Simulation summary

* Se(SiMe3)2 adsorbed on α-cristobalite SiO2(101) with 4.9 single silanols per nm², coverage 0.61 per nm², intact: HSE06-D3//r2SCAN+rVV10 (remark: the same calculation in r2SCAN+rVV10 missed its lab check) binding energy to the surface (negative if bound) -0.97 eV